Calculated properties

At the HSE06 hybrid DFT level, Sc4Si3GeO14 (space group P1) (remark: doubtful: it includes the strain energy of another functional's geometry) shows an energy of mixing ΔE_mix (reference states: Sc2Si2O7 and Sc2Ge2O7, both in space group P21/c) of 3.948 meV atom⁻¹.